Calculated properties

Within DD-PBE0 on HSE06 geometries, an As–Fe defect pair (As<sub>N</sub>–Fe<sub>Ga</sub>) in wurtzite GaN (charge +1, spin 2, about C3v symmetry, nucleus: As with 1 Fe at 2.30 Å and 3 Ga at 2.32 Å, part of the defect, 2.3 Å from the atom with the most spin) (remark: may be spin-contaminated) is found to have a quadrupole coupling eQVzz/h of ⁷⁵As of 251 MHz and a net spin on the atom (in its Voronoi cell) of -0.178 electrons. Within r²SCAN+rVV10, GaMe3 adsorbed on bare α-Al2O3(1-102) (molecularly adsorbed at 0.82 per nm²) is found to have a net Bader charge on the adsorbate of -0.08 e and a vacuum level shift on adsorption of -0.20 eV. the reaction cyclo[CH(SiH)CHCHCHCH]* → cyclo[CH(Si)CHCHCHCH]* + H* on Mo/Si-terminated tetragonal MoSi<sub>2</sub>(110) was studied in harmonic transition-state theory on optB88-vdW//rev-vdW-DF2 (remark: the same calculation in rev-vdW-DF2 missed its lab check on barriers), where its log10 of the forward rate constant in s⁻¹ (200 °C) equals 8.3, its log10 of the forward rate constant in s⁻¹ (300 °C) equals 9.3, its log10 of the forward rate constant in s⁻¹ (400 °C) equals 10.1 and its log10 of the backward rate constant in s⁻¹ (300 °C, per site at unit coverages) equals 10.1. Within ωB97M-V//ωB97X-D3(BJ), the gas-phase protolysis Rh(hfac)(CO)2 + HCOOH → Rh(HCOO)(CO)2 + Hhfac (Hhfac: hexafluoroacetylacetone (enol), hfac: hexafluoroacetylacetonate) (remark: this method missed its lab check on activation energies; the saddle lies below the separated products; part of the path wasn't followed, so the barrier may be higher) is found to have an activation enthalpy at 298 K (from separated reactants, singlet path) of 16.5 kJ/mol.